Simulation summary

## Ca₂AgAuAs₂ [P6̄m2], (112̄0) face, 4.4 Å slab
MS0 results
remark: doubtful: it includes the strain energy of another functional's geometry
surface energy: 0.87 J/m²

## NbAu₂ [P6/mmm], Mo-on-Nb substitution (Mo_Nb), 1/9 substitution
r2SCAN results
lattice constant a: 4.657 Å
lattice constant c: 2.740 Å
mean distance from the doped site to its 14 nearest neighbours: 2.967 Å
change in volume per atom: -0.292 %